DFT results

reaction SiH3CH3* → SiH2CH3* + H* on Si-terminated IrSi(011) (axes b < a < c) precovered with 8.9 CH3 per nm², A = 1.57 nm² by harmonic transition-state theory on RPBE//rev-vdW-DF2 (remark: the layer rearranges into a lower form than its reference; the layer has a lower arrangement that the search missed; counts from the reactant's rearranged layer; the top may be too high, as its layer is in a higher form than the reactant's; the reactant is unbound in this method, so this means little) => log10(k1/s⁻¹), forward step, T = 200 °C -20.3, log10(k1/s⁻¹), forward step, T = 300 °C -14.8, log10(k1/s⁻¹), forward step, T = 400 °C -11.0
the reaction MoBr* → Mo* + Br* on Mo(111) by harmonic transition-state theory on rev-vdW-DF2 (remark: this method missed its lab check on barriers; only an estimate, as no saddle converged) => log10(k1/s⁻¹), forward step, T = 200 °C 9.4, log10(k1/s⁻¹), forward step, T = 300 °C 9.9, log10(k1/s⁻¹), forward step, T = 400 °C 10.3, 300 °C reverse rate constant per site at unit coverages, log10(k/s⁻¹) 9.9
Si₂Cl₆* → 2 SiCl₃* over Si-precovered, Si-terminated TaSi₂(101̄2) at an extra Si density of 11.8 nm⁻², A = 1.53 nm² by harmonic transition-state theory on RPBE//rev-vdW-DF2 (remark: may be too fast, as any rise to the separated fragments isn't counted; the reactant is unbound in this method, so this means little) => log10(k1/s⁻¹), forward step, T = 200 °C -12.0, log10(k1/s⁻¹), forward step, T = 300 °C -7.7, log10(k1/s⁻¹), forward step, T = 400 °C -4.6
Ir(100) surface reaction (MeCp)* → cyclo[C(CH₂)CHCHCHCH]* + H* by harmonic transition-state theory on RPBE//rev-vdW-DF2 => log10(k1/s⁻¹), forward step, T = 200 °C 6.3, log10(k1/s⁻¹), forward step, T = 300 °C 7.4, log10(k1/s⁻¹), forward step, T = 400 °C 8.2, 300 °C reverse rate constant per site at unit coverages, log10(k/s⁻¹) 4.4
the reaction SiH2Cl2* → SiHCl2* + H* on Ni/Si-terminated NiSi(111) precovered with 1.9 Me-amd per nm², 1.54 nm² cell, Me-amd: N,N'-dimethylacetamidinate by harmonic transition-state theory on RPBE//rev-vdW-DF2 (remark: an adsorbed state may be short-lived; the barrier may be too high, as the path starts above the reactants' lowest state; the layer rearranges into a higher form than its reference, and a lower one may exist; the search may have missed a lower arrangement of the layer; the saddle is mainly another motion than the bond's breaking) => log10(k1/s⁻¹), forward step, T = 200 °C 10.9, log10(k1/s⁻¹), forward step, T = 300 °C 11.1, log10(k1/s⁻¹), forward step, T = 400 °C 11.2
the reaction CH2C(O)CCHCHC* → CHC(O)CCHCHC* + H* on Pt(111) by harmonic transition-state theory on RPBE//rev-vdW-DF2 => log10(k1/s⁻¹), forward step, T = 200 °C 7.7, log10(k1/s⁻¹), forward step, T = 300 °C 8.7, log10(k1/s⁻¹), forward step, T = 400 °C 9.4, 300 °C reverse rate constant per site at unit coverages, log10(k/s⁻¹) 6.6
cleavage of oxygen from surface-bound CH₃CCHC(CH₃)O, with CH₃CCHCCH₃ and O both staying adsorbed, on Ni₂Al₃(101̄1) terminated by aluminum by harmonic transition-state theory on r²SCAN+rVV10//rev-vdW-DF2 (remark: the same calculation in rev-vdW-DF2 missed its lab check on barriers) => log10(k1/s⁻¹), forward step, T = 200 °C 9.3, log10(k1/s⁻¹), forward step, T = 300 °C 10.0, log10(k1/s⁻¹), forward step, T = 400 °C 10.5, 300 °C reverse rate constant per site at unit coverages, log10(k/s⁻¹) -4.5
(CH₃)₂NNH₂(a) → N(CH₃)₂(a) + NH₂(a) on fluorine-precovered ruthenium (0001) at 11.8 F nm⁻², A = 1.02 nm² by harmonic transition-state theory on optB88-vdW//rev-vdW-DF2 (remark: the same calculation in rev-vdW-DF2 missed its lab check on clean surfaces' barriers; the barrier may be too high, as the path starts above the reactants' lowest state; may be too fast, as any rise to the separated fragments isn't counted) => log10(k1/s⁻¹), forward step, T = 200 °C -5.2, log10(k1/s⁻¹), forward step, T = 300 °C -2.2, log10(k1/s⁻¹), forward step, T = 400 °C 0.0
RhO(CHD)(ad) → RhO(ad) + CHD(ad) on rhodium (100), chd: 1,3-cyclohexadiene by harmonic transition-state theory on r²SCAN+rVV10//rev-vdW-DF2 (remark: the same calculation in rev-vdW-DF2 missed its lab check on barriers) => log10(k1/s⁻¹), forward step, T = 200 °C 8.1, log10(k1/s⁻¹), forward step, T = 300 °C 8.9, log10(k1/s⁻¹), forward step, T = 400 °C 9.4, 300 °C reverse rate constant per site at unit coverages, log10(k/s⁻¹) 8.2
Br transfer to the surface (NbBr₅* → NbBr₄* + Br*) on the Si-terminated NbSi₂(101̄2) slab with a preadsorbed I layer of 5.2 atoms nm⁻², A = 1.53 nm² by harmonic transition-state theory on optB88-vdW//rev-vdW-DF2 (remark: the same calculation in rev-vdW-DF2 missed its lab check on clean surfaces' barriers; an adsorbed state may be short-lived; the saddle has no imaginary mode on a rigid slab; the surface itself rearranges; the layer rearranges into a higher form than its reference, and a lower one may exist; may be too fast, as any rise to the separated fragments isn't counted) => log10(k1/s⁻¹), forward step, T = 200 °C -6.6, log10(k1/s⁻¹), forward step, T = 300 °C -3.6, log10(k1/s⁻¹), forward step, T = 400 °C -1.6
reaction ScCp2* + H* → Sc(Cp)* + CpH* on Sc/Si-terminated ScSi(010) (axes c < a < b) by harmonic transition-state theory on r²SCAN+rVV10//rev-vdW-DF2 (remark: the same calculation in rev-vdW-DF2 missed its lab check on barriers; the path's real top is probably higher; only an estimate, as no saddle converged) => log10 of the site-normalized forward rate constant in s⁻¹ at unit coverages, 200 °C -14.9, log10 of the site-normalized forward rate constant in s⁻¹ at unit coverages, 300 °C -9.9, log10 of the site-normalized forward rate constant in s⁻¹ at unit coverages, 400 °C -6.4, 300 °C reverse rate constant per site at unit coverages, log10(k/s⁻¹) 6.1
SiH₃SiHSiH₃–H bond-breaking step Si₃H₈* → SiH₃SiHSiH₃* + H* on Si-terminated Mo₃Si(110) with 3.7 N(CH₃)₂ nm⁻² preadsorbed, A = 1.35 nm² by harmonic transition-state theory on optB88-vdW//rev-vdW-DF2 (remark: the same calculation in rev-vdW-DF2 missed its lab check on clean surfaces' barriers; the layer rearranges into a higher form than its reference, and a lower one may exist; an adsorbate has partly split; the search may have missed a lower arrangement of the layer) => log10(k1/s⁻¹), forward step, T = 200 °C 11.9, log10(k1/s⁻¹), forward step, T = 300 °C 12.2, log10(k1/s⁻¹), forward step, T = 400 °C 12.3, 300 °C reverse rate constant per site at unit coverages, log10(k/s⁻¹) 8.5
the reaction CH3CCH2* → CH3CCH* + H* on Si/Ti-terminated C54-TiSi2(131) (axes a < b < c) by harmonic transition-state theory on optB88-vdW//rev-vdW-DF2 (remark: the same calculation in rev-vdW-DF2 missed its lab check on barriers) => log10(k1/s⁻¹), forward step, T = 200 °C 9.5, log10(k1/s⁻¹), forward step, T = 300 °C 10.2, log10(k1/s⁻¹), forward step, T = 400 °C 10.7, 300 °C reverse rate constant per site at unit coverages, log10(k/s⁻¹) 8.2
elementary step Hf(NH)F₃* + H* → Hf(NH)F₂* + HF* on Hf/N-terminated HfN(100) by harmonic transition-state theory on r²SCAN+rVV10//rev-vdW-DF2 (remark: the same calculation in rev-vdW-DF2 missed its lab check on barriers; freeing the products takes more than this barrier; a much lower path may exist; no saddle, and the path may rise further; a reactant or product has no intact minimum) => log10 of the site-normalized forward rate constant in s⁻¹ at unit coverages, 200 °C -23.8, log10 of the site-normalized forward rate constant in s⁻¹ at unit coverages, 300 °C -17.3, log10 of the site-normalized forward rate constant in s⁻¹ at unit coverages, 400 °C -12.7
reaction HCl* + O* → OH* + Cl* on Si-terminated ZrSi2(021) (axes c < a < b) by harmonic transition-state theory on rev-vdW-DF2 (remark: this method missed its lab check on barriers) => log10 of the site-normalized forward rate constant in s⁻¹ at unit coverages, 200 °C 12.3, log10 of the site-normalized forward rate constant in s⁻¹ at unit coverages, 300 °C 12.2, log10 of the site-normalized forward rate constant in s⁻¹ at unit coverages, 400 °C 12.2, 300 °C reverse rate constant per site at unit coverages, log10(k/s⁻¹) 1.6
reaction Zr(N(CH3)2)3(Cp)* + H* → Zr(N(CH3)2)3* + CpH* on Al-terminated D023-ZrAl3(110) by harmonic transition-state theory on optB88-vdW//rev-vdW-DF2 (remark: the same calculation in rev-vdW-DF2 missed its lab check on barriers; a lower path, on which other bonds change too, may exist; a lower minimum lies just before the saddle) => log10 of the site-normalized forward rate constant in s⁻¹ at unit coverages, 200 °C -2.1, log10 of the site-normalized forward rate constant in s⁻¹ at unit coverages, 300 °C 0.4, log10 of the site-normalized forward rate constant in s⁻¹ at unit coverages, 400 °C 2.2
the reaction AlCl3* → AlCl2* + Cl* on Al-terminated θ-CuAl2(001) precovered with 2.2 hfac per nm², 1.83 nm² cell, hfac: hexafluoroacetylacetonate by harmonic transition-state theory on RPBE//rev-vdW-DF2 (remark: the layer rearranges into a lower form than its reference; the surface itself rearranges; counts from the reactant's rearranged layer; the search may have missed a lower arrangement of the layer; may be too fast, as any rise to the separated fragments isn't counted; the reactant is unbound in this method, so this means little) => log10(k1/s⁻¹), forward step, T = 200 °C 7.3, log10(k1/s⁻¹), forward step, T = 300 °C 8.2, log10(k1/s⁻¹), forward step, T = 400 °C 8.9
reaction Sc(Me-amd)Cp2* → Sc(Me-amd)(Cp)* + (Cp)* on Al/Sc-terminated Al3Sc(111) precovered with 2.0 (Cp) per nm², 2.03 nm² cell, Me-amd: N,N'-dimethylacetamidinate by harmonic transition-state theory on RPBE//rev-vdW-DF2 (remark: the path may rise further; only an estimate, as no saddle converged; may be too fast, as any rise to the separated fragments isn't counted; the reactant is unbound in this method, so this means little) => log10(k1/s⁻¹), forward step, T = 200 °C -1.9, log10(k1/s⁻¹), forward step, T = 300 °C 0.5, log10(k1/s⁻¹), forward step, T = 400 °C 2.1
the reaction Si3H8* + F* → SiH3SiH2SiH2* + HF* on Si-terminated hexagonal MoSi2(10-11) by harmonic transition-state theory on optB88-vdW//rev-vdW-DF2 (remark: the same calculation in rev-vdW-DF2 missed its lab check on barriers; the surface itself rearranges) => log10 of the site-normalized forward rate constant in s⁻¹ at unit coverages, 200 °C -4.9, log10 of the site-normalized forward rate constant in s⁻¹ at unit coverages, 300 °C -1.9, log10 of the site-normalized forward rate constant in s⁻¹ at unit coverages, 400 °C 0.2
surface reaction WOF₄_ad → WOF₃_ad + F_ad on Si-terminated WSi₂(112) (tetragonal phase) in the presence of 5.6 coadsorbed I per nm², A = 1.24 nm² by harmonic transition-state theory on r²SCAN+rVV10//rev-vdW-DF2 (remark: the same calculation in rev-vdW-DF2 missed its lab check on clean surfaces' barriers; the surface itself rearranges; the layer has a lower arrangement that the search missed; the layer rearranges into a higher form than its reference, and a lower one may exist; may include a further rebuilding of the surface; may be too fast, as any rise to the separated fragments isn't counted) => log10(k1/s⁻¹), forward step, T = 200 °C 1.0, log10(k1/s⁻¹), forward step, T = 300 °C 2.9, log10(k1/s⁻¹), forward step, T = 400 °C 4.3
surface step RuCl₂(CO)₃* + H* → RuCl(CO)₃* + HCl* on the Al-terminated RuAl(100) surface carrying 13.0 preadsorbed H per nm², A = 1.07 nm² by harmonic transition-state theory on RPBE//rev-vdW-DF2 (remark: the layer rearranges into a higher form than its reference, and a lower one may exist; it may split as it lands; only an estimate, as no saddle converged; may be too fast, as any rise to the separated fragments isn't counted) => log10 of the site-normalized forward rate constant in s⁻¹ at unit coverages, 200 °C -10.3, log10 of the site-normalized forward rate constant in s⁻¹ at unit coverages, 300 °C -6.1, log10 of the site-normalized forward rate constant in s⁻¹ at unit coverages, 400 °C -3.2
the reaction iPr-amd* → CH3CH(CH3)NCCH3* + CH3CH(CH3)N* on Al/Cu-terminated η2-CuAl(001) (axes b < c < a), iPr-amd: N,N'-diisopropylacetamidinate by harmonic transition-state theory on r²SCAN+rVV10//rev-vdW-DF2 (remark: the same calculation in rev-vdW-DF2 missed its lab check on barriers) => log10(k1/s⁻¹), forward step, T = 200 °C -0.7, log10(k1/s⁻¹), forward step, T = 300 °C 1.6, log10(k1/s⁻¹), forward step, T = 400 °C 3.2, 300 °C reverse rate constant per site at unit coverages, log10(k/s⁻¹) 1.4
Cl transfer to the surface (Al(CH₃)₂Cl* → Al(CH₃)₂* + Cl*) on the Al-terminated Al₃Ta(110) slab with a preadsorbed F layer of 15.1 atoms nm⁻², A = 1.4 nm² by harmonic transition-state theory on RPBE//rev-vdW-DF2 (remark: the surface itself rearranges; the layer rearranges into a lower form than its reference; the layer has a lower arrangement that the search missed; counts from the reactant's rearranged layer; the search may have missed a lower arrangement of the layer; may include a further rebuilding of the surface; may be too fast, as any rise to the separated fragments isn't counted) => log10(k1/s⁻¹), forward step, T = 200 °C 11.3, log10(k1/s⁻¹), forward step, T = 300 °C 11.5, log10(k1/s⁻¹), forward step, T = 400 °C 11.7
H-elimination step cyclo[CH₂CH₂CH₂CHCH]* → cyclo[CH₂CH₂CHCHCH]* + H* on a Ti₅Si₃(0001) slab with Si/Ti termination by harmonic transition-state theory on RPBE//rev-vdW-DF2 (remark: the program warned about an electronic state) => log10(k1/s⁻¹), forward step, T = 200 °C 4.4, log10(k1/s⁻¹), forward step, T = 300 °C 5.9, log10(k1/s⁻¹), forward step, T = 400 °C 7.0, 300 °C reverse rate constant per site at unit coverages, log10(k/s⁻¹) 1.0, log10 of the fraction of gas-phase collisions with the surface that lead to reaction at 300 °C -6.1